First-principles data

compound	system	method	remark	result
layer of N adatoms on Mo(100)	N coverage of 10.1 atoms/nm²	RPBE on rescaled rev-vdW-DF2 geometries	the same calculation in rev-vdW-DF2 missed its lab check on pure metals	mean adsorption energy per N atom (N taken from gaseous NH3 minus 3/2 H2, negative if exothermic) -0.64 eV
SiMe3(NHSiMe3) adsorbed on bare β-Si3N4(0001)	molecular adsorbate, areal density 0.67 nm⁻²	r²SCAN+rVV10	the surface is metastable, as it has a lower form; at best metastable, as a reacted form is lower in r2SCAN+rVV10	deformation energy of the surface 0.64 eV; deformation energy of the adsorbate 1.16 eV; interaction energy of the deformed adsorbate and surface -3.89 eV; nonlocal dispersion term of the adsorption energy -0.71 eV
indium on the aluminum site near the interface of a-Al2O3 on a-InGaZnO4	at a depth of 0.4 Å in amorphous Al2O3 from interface 2, 4-fold coordinated by O	HISS	one site in one model; shallow levels aren't counted	stable charge across the gap of amorphous InGaZnO4 0.00 e
HfO2/SiO2 bilayer on (001)-oriented Si0.5Ge0.5 epitaxially strained to the Si lattice	Si atom (bonded to 1 O at 1.70 Å, 1 Si at 2.42 Å and 1 Ge at 2.47 Å; 0.0 Å from the defect's centre; at the Si0.5Ge0.5/SiO2 interface at the channel's lower face) at a Si dangling bond (backed by one Ge, one O and one Si) (charge -1; at the Si0.5Ge0.5/SiO2 interface at the channel's lower face) in a stack	HSE06 ΔSCF	atoms' shifts narrowly missed their lab check; one small model of the interface; the alloy is an ordered stand-in; the frozen core made Si's shifts 12% too large in test molecules	core-level Si 2p binding-energy shift (relative to the mean line inside the Si0.5Ge0.5 without the defect) -0.50 eV